Calculated properties

At the TASK level, Cd₂Tl₃I₇ (010) (Pbam) (7.4 Å film) shows an IP of 6.10 eV. According to HSEsol, TiCr₂Ag₂Se₆ (101̄0) (P3̄1m) (16.3 Å film) (remark: doubtful: this k-mesh is coarse for a metal) has an IP of 5.37 eV. At the HISS level, scheelite lithium yttrium tetrafluoride (001) (13.3 Å film) shows an IP of 11.24 eV. At the r2SCAN+rVV10 level, an atomically thin sheet of GST-124 (GeSb₂Te₄) (Pbam) (1 layer) shows an IP of 4.31 eV. At the PBEsol+D3(BJ) level, the (11-20) surface of NaLiBe2P2 (P-3m1) (9.1 Å film) shows an IP of 4.62 eV. At the DFT-HSE06 level, the (010) surface of In3GaNAs3 (Cm) (6.0 Å film) shows an IP of 5.42 eV. According to r2SCAN+D3(BJ)-ATM, BaGeAs₂ (110) (I4̄2d) (13.2 Å film) has an IP of 3.97 eV. According to HSE12s, the (110) surface of Ra2Si (Fm-3m) (11.4 Å film) has an IP of 2.45 eV. According to r2SCAN+SOC, CuBSSe (010) (Cc) (10.8 Å film) has an IP of 5.31 eV. At the r2SCAN-L level, an atomically thin sheet of Ga₂In₆TeSe₇ (remark: doubtful) shows an IP of 5.85 eV. According to WC, Hg₃SnSe₄ (100) (I4̄2m) (12.5 Å film) has an IP of 4.82 eV. According to DFT-HSE06, ordered In₀.₂Ga₀.₈P (112̄0) (R3m) (3.9 Å film) has an IP of 5.98 eV. At the BEEF-vdW level, the (11-20) surface of SrNiH6 (R-3m) (7.0 Å film) shows an IP of 5.77 eV. According to DFT-PBEsol, AlGa₄N₃P₂ (100) (C2) (11.5 Å film) has an IP of 5.37 eV. At the DFT-PBEsol level, an atomically thin sheet of Ge₄SeSTe₂ (remark: doubtful) shows an IP of 4.22 eV. According to DFT-r2SCAN, Sn₂SrBa₂Sb₄ (010) (C2/m) (5.3 Å film) has an IP of 3.37 eV. At the HSEsol level, the P_S defect (site 3 of 5) in a sheet of Mo₃S₅Te (1 in 15) (remark: doubtful) shows an IP of 5.63 eV. According to SCAN+rVV10, a sheet of HfNAt (Pmmn) (2 layers) has an IP of 5.21 eV. According to WC, BiSnSe₃ (010) (P2₁/m) (4.0 Å film) has an IP of 4.39 eV. At the DFT-PBEsol level, TaTlF₆ (001) (Fm3̄m) (9.4 Å film) shows an IP of 8.45 eV. According to optB86b-vdW, InSb₃Se₆ (010) (P2₁/m) (8.2 Å film) has an IP of 5.25 eV. At the HISS level, Pb₂BaF₅I (100) (P4/nmm) (6.0 Å film) shows an IP of 7.55 eV. According to DFT-r2SCAN, AlCuSSe (010) (Cc) (15.3 Å film) has an IP of 5.51 eV. According to DFT-HSE06, CdAg₂SiSe₂Te₂ (110) (Fmm2) (12.1 Å film) (remark: doubtful: the cells may differ in a second way, such as a distortion that only some of them made, so their differences needn't come from the stated change) has an IP of 6.01 eV. At the GAM level, the (010) surface of Pb3S2Se (C2/c) (19.0 Å film) shows an IP of 4.29 eV. At the DFT-r2SCAN level, an atomically thin sheet of ScSeCl shows an IP of 6.37 eV. At the DFT-PBEsol level, the (010) surface of CuPdBiSe3 (P212121) (7.9 Å film) shows an IP of 5.18 eV. According to DFT (LDA), the (001) surface of HfO2 (Pbcn) (10.4 Å film) has an IP of 6.76 eV. According to DFT-HSE06, BiAlSr₂O₆ (100) (I4/m) (8.3 Å film) has an IP of 6.56 eV. At the DFT-HSE06 level, NiScLaP₂ (101̄0) (P6₃mc) (3.5 Å film) shows an IP of 2.86 eV. According to DFT-r2SCAN, the (10-10) surface of KCoCl3 (P63/mmc) (11.8 Å film) has an IP of 5.45 eV. At the r2SCAN+rVV10 level, ZnSnO₂ (010) (Pm) (15.3 Å film) shows an IP of 4.52 eV.